According to rev-vdW-DF2, Ir(acac)3 adsorbed on Ir(111) precovered with 3.7 NH per nm² (1.61 nm² cell, acac: acetylacetonate) (remark: the search may have missed a lower arrangement of the layer) has a r_max(C–C), adsorbate-internal bonds of 1.51 Å, a longest Ir-O bond length in the adsorbate of 2.03 Å and a longest C-O bond length in the adsorbate of 1.29 Å.